Relaxed structures from a DFT study of interstitial Cu at the P core of the 30° Shockley partial in InP (F-43m)

They can include metastable forms and reference structures, such as a clean host or a free molecule. Learned potentials proposed many of the starting structures, and made any amorphous part.

The defect in the perfect supercell (CuIn288P288, charge +3), relaxed in r2SCAN:
577
Lattice="21.7031 -20.4618 0 21.7031 20.4618 0 0 0 16.707" pbc="T T T"
P 21.704 -17.902 0.003
In 24.116 -17.052 0.003
P 16.882 -14.488 0.003
P 24.114 -14.493 0.002
In 19.293 -13.638 0.004
In 26.525 -13.646 0.004
P 12.059 -11.077 0.003
P 19.292 -11.08 0.003
P 26.521 -11.085 0.003
In 14.47 -10.227 0.004
In 21.702 -10.23 0.003
In 28.93 -10.245 0.009
P 14.47 -7.668 0.003
P 21.702 -7.671 0.002
P 28.913 -7.682 0.005
In 9.648 -6.817 0.004
In 16.88 -6.818 0.003
In 24.109 -6.819 0.004
P 9.648 -4.258 0.003
P 16.882 -4.259 0.003
P 24.11 -4.261 0.004
P 38.577 -4.265 0.005
In 4.825 -3.408 0.004
In 12.059 -3.408 0.003
In 19.292 -3.408 0.003
In 26.512 -3.401 0.009
P 40.994 -0.85 0.003
P 4.825 -0.849 0.003
P 12.06 -0.849 0.002
P 19.294 -0.85 0.003
P 26.524 -0.846 0.003
P 33.764 -0.822 0.005
In 0.002 0.001 0.004
In 7.237 0.002 0.003
In 14.471 0.001 0.003
In 21.703 0.003 0.004
In 28.928 0.016 0.009
In 36.184 0.016 0.01
P 7.237 2.562 0.002
P 14.472 2.561 0.002
P 21.706 2.561 0.003
P 28.938 2.569 0.004
P 36.175 2.569 0.004
In 9.648 3.41 0.003
In 16.883 3.409 0.003
In 24.115 3.414 0.004
In 31.349 3.421 0.005
In 38.588 3.417 0.005
P 9.648 5.972 0.002
P 16.885 5.969 0.003
P 24.117 5.972 0.003
P 31.351 5.976 0.003
In 12.059 6.821 0
In 19.297 6.819 0.003
In 26.528 6.825 0.004
In 33.762 6.827 0.004
P 12.062 9.39 0.005
P 19.298 9.379 0.004
P 26.529 9.383 0.004
In 14.482 10.218 0.006
In 21.709 10.231 0.004
In 28.94 10.235 0.004
P 14.486 12.781 0.022
P 21.708 12.791 0.004
P 28.94 12.794 0.003
In 16.9 13.638 0.006
In 24.12 13.643 0.004
P 24.117 16.202 0.003
In 19.294 17.054 0.002
In 31.314 -6.868 0.061
In 33.795 -3.359 0.061
In 20.5 -17.049 2.092
P 20.498 -14.49 2.091
P 27.732 -14.493 2.091
In 15.676 -13.636 2.092
In 22.909 -13.641 2.092
P 15.676 -11.078 2.091
P 22.908 -11.082 2.091
P 30.143 -11.085 2.093
In 10.853 -10.226 2.092
In 18.086 -10.228 2.092
In 25.317 -10.233 2.093
P 10.854 -7.668 2.091
P 18.086 -7.669 2.091
P 25.315 -7.673 2.092
P 32.567 -7.681 2.112
In 13.264 -6.817 2.092
In 20.496 -6.819 2.092
In 27.72 -6.823 2.103
In 34.975 -6.823 2.1
P 6.031 -4.259 2.091
P 13.265 -4.259 2.091
P 20.498 -4.26 2.092
P 27.736 -4.264 2.083
P 34.981 -4.266 2.112
In 8.442 -3.408 2.092
In 15.676 -3.408 2.092
In 22.906 -3.407 2.094
In 30.137 -3.403 2.106
In 37.392 -3.401 2.101
P 1.207 -0.85 2.091
P 8.442 -0.849 2.091
P 15.677 -0.849 2.091
P 22.91 -0.849 2.091
P 30.151 -0.85 2.083
P 37.382 -0.846 2.095
In 3.619 0.001 2.092
In 10.854 0.001 2.091
In 18.087 0.001 2.092
In 25.317 0.006 2.094
In 32.557 0.017 2.103
In 39.796 0.006 2.094
P 3.619 2.56 2.091
P 10.854 2.561 2.09
P 18.089 2.56 2.091
P 25.322 2.563 2.092
P 32.556 2.57 2.093
P 39.791 2.563 2.092
In 6.03 3.409 2.092
In 13.265 3.412 2.09
In 20.5 3.411 2.092
In 27.731 3.417 2.095
In 34.969 3.42 2.094
P 13.265 5.973 2.088
P 20.502 5.97 2.092
P 27.734 5.974 2.092
P 34.968 5.976 2.092
In 8.44 6.815 2.093
In 15.68 6.816 2.092
In 22.912 6.822 2.092
In 30.144 6.827 2.093
P 15.682 9.376 2.095
P 22.913 9.381 2.092
P 30.145 9.384 2.092
In 10.851 10.217 2.1
In 18.094 10.228 2.092
In 25.324 10.233 2.093
P 18.094 12.789 2.095
P 25.324 12.792 2.092
In 20.506 13.642 2.093
In 27.735 13.644 2.092
P 20.497 16.201 2.09
In 22.911 17.053 2.091
P 21.705 -17.901 4.18
In 24.117 -17.051 4.18
P 16.882 -14.488 4.18
P 24.115 -14.492 4.179
In 19.293 -13.638 4.18
In 26.526 -13.643 4.18
P 12.059 -11.077 4.18
P 19.292 -11.08 4.179
P 26.526 -11.083 4.179
In 14.47 -10.227 4.18
In 21.702 -10.23 4.18
In 28.935 -10.236 4.183
P 14.47 -7.668 4.179
P 21.702 -7.671 4.179
P 28.937 -7.674 4.181
In 9.648 -6.817 4.18
In 16.88 -6.817 4.18
In 24.11 -6.819 4.182
In 31.344 -6.824 4.191
P 9.648 -4.258 4.179
P 16.883 -4.259 4.18
P 24.121 -4.26 4.178
P 31.358 -4.265 4.178
P 38.591 -4.261 4.183
In 4.825 -3.408 4.18
In 12.059 -3.408 4.18
In 19.293 -3.408 4.181
In 26.529 -3.406 4.18
In 33.765 -3.399 4.191
P 4.825 -0.849 4.179
P 12.059 -0.849 4.179
P 19.294 -0.85 4.18
P 26.53 -0.85 4.178
P 33.765 -0.845 4.182
P 40.998 -0.849 4.181
In 0.004 0.003 4.181
In 7.236 0 4.18
In 14.47 0.002 4.179
In 21.704 0.002 4.181
In 28.939 0.001 4.18
In 36.177 0.009 4.184
P 7.236 2.56 4.179
P 14.471 2.561 4.178
P 21.706 2.561 4.18
P 28.942 2.558 4.178
P 36.175 2.565 4.181
In 9.648 3.408 4.18
In 16.883 3.409 4.18
In 24.115 3.413 4.181
In 31.349 3.42 4.183
In 38.587 3.416 4.181
P 9.648 5.968 4.179
P 16.884 5.968 4.18
P 24.118 5.971 4.18
P 31.35 5.976 4.18
In 12.06 6.815 4.181
In 19.296 6.82 4.18
In 26.528 6.824 4.182
In 33.761 6.827 4.181
P 12.063 9.375 4.183
P 19.297 9.379 4.18
P 26.529 9.382 4.181
In 14.474 10.227 4.181
In 21.708 10.232 4.18
In 28.939 10.235 4.181
P 14.476 12.788 4.183
P 21.708 12.791 4.181
P 28.94 12.794 4.18
In 16.889 13.642 4.182
In 24.119 13.643 4.181
P 24.116 16.203 4.179
In 19.3 17.055 4.182
In 20.5 -17.049 6.269
P 20.499 -14.49 6.268
P 27.733 -14.493 6.267
In 15.676 -13.636 6.269
In 22.909 -13.641 6.268
P 15.676 -11.078 6.268
P 22.909 -11.081 6.267
P 30.145 -11.084 6.267
In 10.853 -10.226 6.269
In 18.086 -10.228 6.268
In 25.318 -10.232 6.268
P 10.853 -7.668 6.268
P 18.087 -7.669 6.268
P 25.319 -7.672 6.267
P 32.561 -7.675 6.268
In 13.264 -6.817 6.268
In 20.496 -6.818 6.268
In 27.727 -6.821 6.268
In 34.971 -6.82 6.268
P 6.03 -4.259 6.268
P 13.265 -4.259 6.268
P 20.503 -4.259 6.267
P 27.736 -4.262 6.268
P 34.974 -4.262 6.268
In 8.441 -3.408 6.269
In 15.675 -3.407 6.268
In 22.914 -3.408 6.268
In 30.142 -3.405 6.269
In 37.385 -3.404 6.269
P 1.209 -0.849 6.268
P 8.442 -0.85 6.268
P 15.676 -0.848 6.267
P 22.913 -0.85 6.268
P 30.148 -0.85 6.268
P 37.382 -0.847 6.269
In 3.62 0.001 6.269
In 10.853 0 6.268
In 18.087 0.001 6.268
In 25.322 0.003 6.268
In 32.556 0.01 6.269
In 39.794 0.005 6.269
P 3.619 2.56 6.268
P 10.854 2.559 6.267
P 18.089 2.56 6.268
P 25.324 2.56 6.268
P 32.557 2.566 6.268
P 39.791 2.563 6.268
In 6.03 3.409 6.268
In 13.265 3.408 6.268
In 20.499 3.411 6.268
In 27.734 3.41 6.269
In 34.968 3.418 6.269
P 13.267 5.967 6.267
P 20.501 5.97 6.268
P 27.735 5.969 6.268
P 34.968 5.975 6.268
In 8.441 6.817 6.268
In 15.678 6.818 6.268
In 22.911 6.822 6.269
In 30.144 6.827 6.269
P 15.68 9.378 6.268
P 22.913 9.381 6.268
P 30.145 9.384 6.268
In 10.852 10.225 6.268
In 18.092 10.23 6.268
In 25.324 10.234 6.269
P 18.092 12.789 6.268
P 25.324 12.793 6.268
In 20.504 13.642 6.269
In 27.735 13.644 6.269
P 20.503 16.201 6.269
In 22.915 17.054 6.269
In 31.344 -6.824 8.345
In 33.765 -3.4 8.346
P 21.705 -17.901 8.356
In 24.117 -17.051 8.357
P 16.882 -14.488 8.356
P 24.115 -14.492 8.356
In 19.293 -13.638 8.357
In 26.526 -13.643 8.356
P 12.059 -11.078 8.356
P 19.292 -11.08 8.356
P 26.526 -11.083 8.355
In 14.47 -10.227 8.357
In 21.702 -10.23 8.356
In 28.935 -10.236 8.353
P 14.47 -7.668 8.356
P 21.702 -7.67 8.355
P 28.937 -7.675 8.354
In 9.648 -6.817 8.357
In 16.88 -6.818 8.356
In 24.11 -6.819 8.354
P 9.648 -4.258 8.356
P 16.882 -4.259 8.355
P 24.121 -4.26 8.358
P 31.358 -4.265 8.36
P 38.591 -4.261 8.353
In 4.825 -3.408 8.358
In 12.059 -3.408 8.357
In 19.293 -3.408 8.355
In 26.53 -3.406 8.357
P 4.825 -0.849 8.357
P 12.059 -0.849 8.356
P 19.294 -0.85 8.355
P 26.53 -0.85 8.358
P 33.765 -0.845 8.355
P 40.998 -0.849 8.356
In 0.004 0.003 8.357
In 7.236 0 8.357
In 14.47 0.002 8.357
In 21.704 0.002 8.355
In 28.939 0.001 8.357
In 36.177 0.009 8.354
P 7.236 2.56 8.356
P 14.471 2.561 8.357
P 21.706 2.561 8.355
P 28.942 2.558 8.358
P 36.175 2.565 8.356
In 9.648 3.408 8.356
In 16.882 3.409 8.356
In 24.115 3.413 8.355
In 31.349 3.42 8.355
In 38.587 3.416 8.357
P 9.648 5.968 8.355
P 16.884 5.968 8.355
P 24.118 5.971 8.356
P 31.35 5.976 8.356
In 12.06 6.815 8.355
In 19.296 6.82 8.356
In 26.528 6.824 8.356
In 33.761 6.827 8.357
P 12.063 9.375 8.352
P 19.297 9.379 8.355
P 26.529 9.382 8.356
In 14.474 10.226 8.355
In 21.708 10.232 8.357
In 28.939 10.235 8.357
P 14.476 12.787 8.352
P 21.708 12.791 8.356
P 28.94 12.794 8.357
In 16.889 13.642 8.355
In 24.12 13.643 8.357
P 24.116 16.203 8.358
In 19.3 17.055 8.356
In 20.5 -17.049 10.445
P 20.498 -14.49 10.444
P 27.732 -14.493 10.444
In 15.676 -13.636 10.445
In 22.909 -13.641 10.444
P 15.676 -11.078 10.444
P 22.908 -11.082 10.444
P 30.143 -11.085 10.441
In 10.853 -10.226 10.445
In 18.086 -10.228 10.445
In 25.317 -10.233 10.442
P 10.854 -7.668 10.445
P 18.087 -7.669 10.444
P 25.315 -7.673 10.443
P 32.567 -7.681 10.423
In 13.264 -6.817 10.445
In 20.496 -6.819 10.444
In 27.72 -6.824 10.433
In 34.975 -6.823 10.436
P 6.031 -4.259 10.445
P 13.265 -4.259 10.444
P 20.498 -4.26 10.443
P 34.982 -4.266 10.424
In 8.442 -3.408 10.446
In 15.676 -3.408 10.444
In 22.906 -3.407 10.442
In 30.139 -3.403 10.434
In 37.393 -3.401 10.437
P 1.207 -0.85 10.446
P 8.442 -0.849 10.445
P 15.677 -0.849 10.444
P 22.91 -0.849 10.444
P 37.382 -0.846 10.442
In 3.619 0.001 10.446
In 10.854 0.001 10.445
In 18.087 0.001 10.444
In 25.317 0.006 10.442
In 32.557 0.017 10.435
In 39.796 0.006 10.444
P 3.618 2.56 10.445
P 10.854 2.561 10.445
P 18.089 2.56 10.444
P 25.322 2.563 10.444
P 32.556 2.57 10.444
P 39.791 2.563 10.445
In 6.03 3.409 10.445
In 13.265 3.412 10.446
In 20.499 3.411 10.444
In 27.731 3.417 10.442
In 34.969 3.419 10.444
P 13.265 5.973 10.446
P 20.501 5.97 10.444
P 27.734 5.974 10.444
P 34.968 5.976 10.445
In 8.44 6.815 10.443
In 15.68 6.816 10.444
In 22.912 6.822 10.445
In 30.144 6.827 10.445
P 15.682 9.376 10.441
P 22.913 9.381 10.444
P 30.145 9.384 10.445
In 10.851 10.217 10.436
In 18.094 10.228 10.444
In 25.324 10.233 10.445
P 18.095 12.788 10.441
P 25.324 12.792 10.445
In 20.506 13.642 10.445
In 27.735 13.644 10.446
P 20.497 16.201 10.447
In 22.91 17.053 10.447
P 27.737 -4.265 10.453
P 30.151 -0.85 10.454
P 21.704 -17.902 12.533
In 24.116 -17.052 12.534
P 16.882 -14.488 12.533
P 24.114 -14.493 12.533
In 19.293 -13.638 12.534
In 26.525 -13.646 12.532
P 12.059 -11.077 12.533
P 19.292 -11.08 12.533
P 26.521 -11.085 12.532
In 14.47 -10.227 12.534
In 21.702 -10.23 12.533
In 28.93 -10.245 12.526
P 14.47 -7.669 12.533
P 21.702 -7.671 12.532
P 28.914 -7.682 12.53
In 31.316 -6.867 12.476
In 9.648 -6.817 12.534
In 16.88 -6.818 12.533
In 24.109 -6.819 12.531
P 9.648 -4.258 12.533
P 16.882 -4.259 12.532
P 24.11 -4.261 12.531
P 38.577 -4.265 12.532
In 4.825 -3.408 12.534
In 12.059 -3.408 12.533
In 19.291 -3.408 12.532
In 26.512 -3.401 12.527
In 33.796 -3.359 12.476
P 40.995 -0.85 12.534
P 4.825 -0.849 12.533
P 12.06 -0.849 12.533
P 19.294 -0.85 12.532
P 26.524 -0.846 12.533
P 33.764 -0.822 12.531
In 0.002 0.001 12.535
In 7.237 0.002 12.534
In 14.471 0.001 12.533
In 21.703 0.003 12.532
In 28.927 0.016 12.528
In 36.184 0.016 12.528
P 7.237 2.562 12.533
P 14.472 2.561 12.533
P 21.706 2.561 12.532
P 28.938 2.569 12.532
P 36.175 2.569 12.533
In 9.648 3.41 12.533
In 16.883 3.409 12.533
In 24.115 3.414 12.533
In 31.349 3.421 12.532
In 38.588 3.417 12.533
P 9.648 5.972 12.532
P 16.885 5.969 12.532
P 24.117 5.972 12.533
P 31.351 5.976 12.533
In 12.059 6.821 12.535
In 19.297 6.819 12.533
In 26.528 6.825 12.533
In 33.762 6.827 12.534
P 12.062 9.39 12.531
P 19.298 9.379 12.532
P 26.529 9.383 12.533
In 14.482 10.217 12.53
In 21.709 10.231 12.533
In 28.94 10.235 12.534
P 14.487 12.78 12.513
P 21.708 12.791 12.533
P 28.94 12.794 12.533
In 16.9 13.638 12.531
In 24.12 13.643 12.534
P 24.116 16.202 12.534
In 19.294 17.054 12.537
P 31.374 -4.276 12.573
In 20.498 -17.052 14.622
P 20.497 -14.493 14.621
P 27.735 -14.488 14.621
In 15.676 -13.636 14.622
In 22.908 -13.643 14.622
P 15.676 -11.078 14.621
P 22.907 -11.083 14.621
P 30.142 -11.072 14.621
In 10.853 -10.226 14.622
In 18.086 -10.228 14.622
In 25.316 -10.234 14.621
P 10.854 -7.668 14.621
P 18.086 -7.669 14.621
P 25.314 -7.673 14.621
P 32.557 -7.624 14.621
In 35.037 -6.868 14.621
In 13.264 -6.817 14.622
In 20.496 -6.819 14.621
In 27.719 -6.823 14.621
Cu 32.559 -5.124 14.63
P 6.031 -4.259 14.622
P 13.265 -4.259 14.621
P 20.497 -4.26 14.621
P 27.706 -4.266 14.621
P 34.923 -4.276 14.621
In 8.442 -3.408 14.622
In 15.676 -3.408 14.621
In 22.905 -3.406 14.621
In 30.076 -3.36 14.622
In 37.394 -3.403 14.623
P 37.369 -0.85 14.622
P 1.208 -0.849 14.622
P 8.443 -0.849 14.621
P 15.677 -0.849 14.621
P 22.909 -0.849 14.621
P 30.142 -0.822 14.622
In 3.62 0.002 14.622
In 10.854 0.001 14.622
In 18.087 0.001 14.621
In 25.315 0.007 14.622
In 32.556 0.018 14.622
In 39.791 0 14.623
P 3.62 2.562 14.621
P 10.854 2.561 14.621
P 18.089 2.56 14.621
P 25.321 2.564 14.621
P 32.556 2.57 14.622
P 39.788 2.558 14.622
In 6.032 3.412 14.622
In 13.265 3.41 14.621
In 20.5 3.411 14.622
In 27.73 3.418 14.622
In 34.969 3.42 14.623
P 13.267 5.972 14.621
P 20.502 5.97 14.621
P 27.734 5.975 14.622
P 34.968 5.976 14.622
In 8.444 6.821 14.621
In 15.681 6.815 14.621
In 22.912 6.822 14.622
In 30.144 6.827 14.622
P 15.683 9.377 14.621
P 22.913 9.381 14.622
P 30.145 9.385 14.622
In 10.853 10.215 14.622
In 18.096 10.227 14.622
In 25.324 10.233 14.622
P 18.094 12.788 14.622
P 25.324 12.792 14.622
In 20.507 13.642 14.622
In 27.735 13.644 14.622
P 20.498 16.201 14.622
In 22.912 17.054 14.623
P 31.372 -4.275 16.672
